Formula	Symmetry	Case	Method	Remark	Result	experiment
monoclinic YNb intermetallic	Cm	-	MACE-MPA-0 (machine-learned potential)	doubtful: it relaxed to a cell whose proportions differ from the given one's by over 8%	lowest optical phonon at the zone centre (negative if imaginary) 35.74 cm⁻¹	-
cubic CaSO$_{4}$	F$\bar{4}$3m	+2% uniaxial deformation along [111], cell otherwise fixed	RPBE	-	lowest optical phonon at the zone centre (negative if imaginary) 26.54 cm⁻¹; mean electronic relative permittivity 1.818; long-wavelength refractive index (mean over directions) 1.348; birefringence (extraordinary less ordinary index) 0.002	unstrained CaSO4 (anhydrite, Cmcm): electronic permittivity 2.5 (polycrystal, at optical frequencies), size of the birefringence 0.044 (at 589 nm); unstrained CaSO4 (anhydrite, orthorhombic): refractive index 1.576 (at 589 nm)